Formula; Space group; Theory; Static permittivity
cubic HfO6SiSr2; Fm-3m, cubic; r²SCAN; 21